Computed values

gas-phase dissociation GeMeF3⁺ → GeF3 + CH3⁺ / ωB97M-V//ωB97X-D3(BJ) (remark: not checked against measurements) / dissociation energy at 0 K 1.44 eV
the gas-phase dissociation Sc(vinyl)Cl2⁻ (rearranged) → Sc(vinyl)Cl⁻ + Cl / ωB97M-V//ωB97X-D3(BJ) (remark: not checked against measurements) / dissociation energy at 0 K 5.63 eV
gas-phase dissociation triaz⁺ → (CH3)2CHNNNC(CH3)2⁺ + H, parent molecule: the neutral radical of the 1,3-diisopropyltriazenido ligand / ωB97M-V//ωB97X-D3(BJ) (remark: not checked against measurements) / dissociation energy at 0 K 2.71 eV
dissociation of gas-phase TaCl₄(NH₂)⁺ into TaCl₃(NH₂)⁺ and Cl / ωB97M-V//ωB97X-D3(BJ) (remark: not checked against measurements) / dissociation energy at 0 K 1.11 eV
gas-phase reaction ZrH₂Cl₂⁻ → ZrH₂Cl + Cl⁻ / ωB97M-V//ωB97X-D3(BJ) (remark: not checked against measurements; a structure keeps a stray imaginary mode) / dissociation energy at 0 K 3.05 eV
gas-phase dissociation GeCl4(NMe3)⁺ (in loosely held pieces) → GeCl3(NMe3)⁺ + Cl / ωB97M-V//ωB97X-D3(BJ) (remark: not checked against measurements) / dissociation energy at 0 K 1.47 eV
gas-phase unimolecular decomposition of the Rh(CO)(NH₃) cation to the Rh(NH₃) cation and neutral CO / ωB97M-V//ωB97X-D3(BJ) (remark: not checked against measurements; unsure, as CCSD(T) disagrees; a ground state's spin is unsure) / dissociation energy at 0 K 1.59 eV
gas-phase dissociation HfCp(OH)⁻ → HfCp⁻ + OH / ωB97M-V//ωB97X-D3(BJ) (remark: not checked against measurements) / dissociation energy at 0 K 5.71 eV
gas-phase dissociation Ti(SiCl3)Cl3⁺ (rearranged) → TiCl3 + SiCl3⁺ / ωB97M-V//ωB97X-D3(BJ) (remark: not checked against measurements) / dissociation energy at 0 K 2.00 eV
formation of the Cl⁺ fragment ion from gaseous Y(SiH₃)Cl₂⁺ by neutral loss of Y(SiH₃)Cl / ωB97M-V//ωB97X-D3(BJ) (remark: not checked against measurements) / dissociation energy at 0 K 10.13 eV
gas-phase dissociation AlMe2⁺ → AlMe + CH3⁺ / ωB97M-V//ωB97X-D3(BJ) (remark: not checked against measurements) / dissociation energy at 0 K 5.51 eV
gas-phase dissociation CoCp(CO)(NH3)⁺ → CoCp(NH3)⁺ + CO / ωB97M-V//ωB97X-D3(BJ) (remark: not checked against measurements) / dissociation energy at 0 K 0.97 eV
breakup of the free negative ion RhHCl⁻ into RhCl⁻ and H fragments / ωB97M-V//ωB97X-D3(BJ) (remark: not checked against measurements; spin-contaminated) / dissociation energy at 0 K 3.16 eV
gas-phase dissociation AlMe3(NMe3)⁺ → AlMe3⁺ + NMe3 / ωB97M-V//ωB97X-D3(BJ) (remark: not checked against measurements) / dissociation energy at 0 K 2.24 eV
gas-phase reaction MoOClBr⁻ → MoOBr + Cl⁻ / ωB97M-V//ωB97X-D3(BJ) (remark: not checked against measurements) / dissociation energy at 0 K 3.09 eV
gas-phase dissociation Zn(nPr)⁻ → Zn + nPr⁻ / ωB97M-V//ωB97X-D3(BJ) (remark: not checked against measurements) / dissociation energy at 0 K 1.35 eV
the gas-phase dissociation GaCl(OiPr)⁺ → Ga(OiPr)⁺ + Cl / ωB97M-V//ωB97X-D3(BJ) (remark: not checked against measurements; the ion is at best metastable) / dissociation energy at 0 K 3.52 eV
gas-phase dissociation Ti(tBu)Cl3⁺ → TiCl3⁺ + tBu / ωB97M-V//ωB97X-D3(BJ) (remark: not checked against measurements; the ion is at best metastable) / dissociation energy at 0 K 2.47 eV
gas-phase dissociation SiMe(OH)3⁺ → SiMe(OH)2 + OH⁺ / ωB97M-V//ωB97X-D3(BJ) (remark: not checked against measurements) / dissociation energy at 0 K 8.90 eV
gas-phase dissociation GaCpMe⁻ (rearranged) → GaCp + CH3⁻ / ωB97M-V//ωB97X-D3(BJ) (remark: not checked against measurements) / dissociation energy at 0 K 1.85 eV
gas-phase dissociation IrCp(PH3)⁺ → IrCp + PH3⁺ / ωB97M-V//ωB97X-D3(BJ) (remark: not checked against measurements) / dissociation energy at 0 K 5.98 eV
breakup of the free negative ion SnFCl₃⁻ into SnCl₃⁻ and F fragments / ωB97M-V//ωB97X-D3(BJ) (remark: not checked against measurements) / dissociation energy at 0 K 3.00 eV
the gas-phase dissociation Si(tBu)Cl3⁻ → SiCl3⁻ + tBu / ωB97M-V//ωB97X-D3(BJ) (remark: not checked against measurements) / dissociation energy at 0 K 0.89 eV
gas-phase dissociation InMe2(OAc)⁺ → InMe(OAc) + CH3⁺ / ωB97M-V//ωB97X-D3(BJ) (remark: not checked against measurements) / dissociation energy at 0 K 3.91 eV
gas-phase dissociation Zr(CH2Ph)Cl3⁻ (rearranged) → ZrCl3 + CH2Ph⁻ / ωB97M-V//ωB97X-D3(BJ) (remark: not checked against measurements) / dissociation energy at 0 K 3.18 eV
gas-phase dissociation HfF(NMe2)3⁻ → HfF(NMe2)2 + NMe2⁻ / ωB97M-V//ωB97X-D3(BJ) (remark: not checked against measurements; the ion is at best metastable) / dissociation energy at 0 K 3.07 eV
Cl loss from gas-phase Si(SiCl₃)Cl⁺ to give rearranged Si(SiCl₃)⁺ / ωB97M-V//ωB97X-D3(BJ) (remark: not checked against measurements) / dissociation energy at 0 K 3.03 eV
gas-phase dissociation Zn(OH)(Me-amd)⁺ → Zn(Me-amd) + OH⁺, Me-amd: N,N'-dimethylacetamidinato / ωB97M-V//ωB97X-D3(BJ) (remark: not checked against measurements) / dissociation energy at 0 K 9.60 eV
gas-phase dissociation In(allyl)2⁺ → In(allyl)⁺ + allyl / ωB97M-V//ωB97X-D3(BJ) (remark: not checked against measurements) / dissociation energy at 0 K 1.23 eV
anion fragmentation (LaH₂(NH₂)⁻ → LaH₂ + NH₂⁻, gas phase) / ωB97M-V//ωB97X-D3(BJ) (remark: not checked against measurements) / dissociation energy at 0 K 4.07 eV
formation of the O⁺ fragment ion from gaseous RhOBr₂⁺ by neutral loss of RhBr₂ / ωB97M-V//ωB97X-D3(BJ) (remark: not checked against measurements) / dissociation energy at 0 K 6.87 eV
gas-phase dissociation SiCl(NMe2)⁻ → Si(NMe2)⁻ + Cl / ωB97M-V//ωB97X-D3(BJ) (remark: not checked against measurements; a ground state's spin is unsure) / dissociation energy at 0 K 4.69 eV